Calculated properties

Task: estimate the SevenNet-0 (machine-learned potential) result for neutral C(S) (next to 6 Ti) in ordered Zr₀.₅Ti₁.₅CS in #156 (pure-element reservoirs, 32-atom supercell).
Answer: formation energy 2.56 eV

Task: estimate the PBEsol+D3(BJ) result for neutral Va(Bi) (site 1 of 2) in BaBiO₃ in #146 (pure-element reservoirs, 30-atom supercell) (remark: doubtful: it includes the strain energy of another functional's geometry).
Answer: formation energy 6.79 eV

Q: What does DFT (r2SCAN) give for neutral Al(Fe) (site 1 of 2) in UFe₈Al₄ in #12 (pure-element reservoirs, 26-atom supercell) (remark: doubtful: it includes the strain energy of another functional's geometry)?
A: The formation energy is -0.22 eV.

Task: estimate the hybrid DFT (HSE06) result for neutral Va(Pb) (site 2 of 5) in Pb₅Sn₃SeTe₇ in #8 (pure-element reservoirs, 48-atom supercell) (remark: doubtful: it includes the strain energy of another functional's geometry).
Answer: formation energy 1.68 eV

Task: estimate the DFT (r2SCAN) result for neutral Va(Mo) (next to 2 Mo, 2 Nb and 4 Ti) in Ti₂NbMo₅ in #139 (pure-element reservoirs, 32-atom supercell).
Answer: formation energy 2.76 eV

Task: estimate the DFT (LDA) result for a neutral Ti vacancy in TiAlN in I-4m2 (30-atom cell, from the pure elements) (remark: doubtful: it includes the strain energy of another functional's geometry).
Answer: formation energy 2.52 eV

Task: estimate the r2SCAN+SOC result for neutral Ge(Ti) (8-fold site) in ordered Zr₂.₅Ti₂.₅Ge₃ in #38 (pure-element reservoirs, 32-atom supercell) (remark: doubtful: it includes the strain energy of another functional's geometry).
Answer: formation energy 2.28 eV

Q: What does DFT (r2SCAN) give for neutral Sn(Zr) (14-fold site) in Zr₅Al₂Sn in #69 (pure-element reservoirs, 32-atom supercell)?
A: The formation energy is 0.15 eV.

Task: estimate the rVV10 result for neutral C(Cu) in Cu₂PtC₆N₈H₆ in #164 (pure-element reservoirs, 69-atom supercell) (remark: doubtful: the cell isn't fully relaxed).
Answer: formation energy 8.00 eV

Q: What does DFT (r2SCAN) give for neutral Va(Cu) in Li₂Cu₂TeO₆ in #12 (pure-element reservoirs, 33-atom supercell)?
A: The formation energy is 2.40 eV.

Q: What does optPBE-vdW give for neutral Va(Hg) (site 2 of 2) in Cd₄Hg₂Se₃Te₃ in #6 (pure-element reservoirs, 24-atom supercell) (remark: doubtful: it includes the strain energy of another functional's geometry)?
A: The formation energy is 1.04 eV.

Task: estimate the hybrid DFT (HSE06) result for a neutral Sr vacancy in LiSrP in P4/nmm (24-atom cell, from the pure elements) (remark: doubtful: it includes the strain energy of another functional's geometry).
Answer: formation energy 4.49 eV

Q: What does DFT-PBEsol give for neutral Va(Ni) in Fe₉Pt₂Ni in #123 (pure-element reservoirs, 48-atom supercell)?
A: The formation energy is 2.15 eV.

Task: estimate the hybrid DFT (HSE06) result for neutral antisite vanadium on the iridium sublattice (site 1 of 2) in VCrIr₆ in #187 (pure-element reservoirs, 24-atom supercell) (remark: doubtful: it includes the strain energy of another functional's geometry).
Answer: formation energy -0.32 eV

Task: estimate the r2SCAN+SOC result for neutral Al(Ru) (next to 4 Al, 1 Nb and 3 Ti) in Ti₂NbRu₆Al₃ in #164 (pure-element reservoirs, 36-atom supercell) (remark: doubtful: it includes the strain energy of another functional's geometry).
Answer: formation energy 0.11 eV

Task: estimate the PET-MAD-S 1.6 (machine-learned potential) result for neutral Hf(Ga) (next to 8 Ga and 4 Hf) in HfMoGa₆ in #123 (pure-element reservoirs, 32-atom supercell).
Answer: formation energy 1.16 eV

Task: estimate the PET-OMat-S (machine-learned potential) result for neutral Ni(Fe) (next to 3 Co, 4 Fe, 3 Ni and 2 Pd) in Fe₆Co₂PdNi₃ in #10 (pure-element reservoirs, 24-atom supercell).
Answer: formation energy -0.15 eV

Task: estimate the MACE-MPA-0 (machine-learned potential) result for a neutral Sr vacancy in SrPdIn in P31m (27-atom cell, from the pure elements).
Answer: formation energy 2.47 eV

Q: What does DFT-PBEsol give for neutral Fe(Pt) in Zr₂FePtSb₂ in #122 (pure-element reservoirs, 24-atom supercell)?
A: The formation energy is 2.04 eV.

Task: estimate the DFT (LDA) result for neutral Mg(Ga) (site 2 of 2) in MgAg₅Ga₆ in #12 (pure-element reservoirs, 36-atom supercell) (remark: doubtful: it includes the strain energy of another functional's geometry).
Answer: formation energy -0.38 eV

Q: What does DFT (LDA) give for a neutral Rh-on-Co antisite in Ti4RhCo in P4/mmm (24-atom cell, from the pure elements) (remark: doubtful: it includes the strain energy of another functional's geometry)?
A: The formation energy is -0.94 eV.

Task: estimate the DFT (r2SCAN) result for neutral Cu(In) (14-fold site) in TiCu₅In₂ in #123 (pure-element reservoirs, 32-atom supercell).
Answer: formation energy 0.44 eV

Q: What does SOGGA give for neutral Ti(Ru) (next to 1 Ga, 6 Ru and 7 Ti) in Ti₂Ru₃Ga in #164 (pure-element reservoirs, 36-atom supercell) (remark: doubtful: it includes the strain energy of another functional's geometry)?
A: The formation energy is 0.83 eV.

Q: What does DFT (LDA) give for neutral Hᵢ in Y₂PbTe₄ in #2 (pure-element reservoirs, 35-atom supercell) (remark: doubtful: it includes the strain energy of another functional's geometry)?
A: The formation energy is 0.85 eV.

Q: What does DFT-PBEsol give for neutral Va(Mn) in a sheet of TiMn₂S₆ (pure-element reservoirs, 27-atom supercell)?
A: The formation energy is 3.76 eV.

Q: What does DFT-PBEsol give for neutral Si(Ag) in YAg₂Si₂ in #139 (pure-element reservoirs, 25-atom supercell)?
A: The formation energy is 1.22 eV.

Task: estimate the OFR2 result for neutral Hᵢ in GeSi₃C₃Sn in #156 (pure-element reservoirs, 48-atom supercell) (remark: doubtful: it includes the strain energy of another functional's geometry).
Answer: formation energy 0.26 eV

Q: What does PET-OMAD-S (machine-learned potential) give for neutral Al(Sn) in La₅Al₂Sn in #140 (pure-element reservoirs, 32-atom supercell)?
A: The formation energy is 1.34 eV.

Q: What does AM05 give for neutral Va(Sn) (site 3 of 5) in La₃ScSn₁₂ in #123 (pure-element reservoirs, 32-atom supercell) (remark: doubtful: it includes the strain energy of another functional's geometry)?
A: The formation energy is 1.08 eV.

Task: estimate the DFT-PBEsol result for neutral Va(Nb) in ordered Ta₀.₇₅Nb₀.₂₅P in #44 (pure-element reservoirs, 32-atom supercell).
Answer: formation energy 4.94 eV

Task: estimate the rVV10 result for neutral Va(Pt) (site 1 of 3) in Mg₄YPt₅ in #123 (pure-element reservoirs, 40-atom supercell) (remark: doubtful: it includes the strain energy of another functional's geometry).
Answer: formation energy 1.87 eV

Q: What does DFT-PBEsol give for neutral Ti(Ta) in Ti₂TaAg₃Al₆ in #107 (pure-element reservoirs, 48-atom supercell)?
A: The formation energy is -0.39 eV.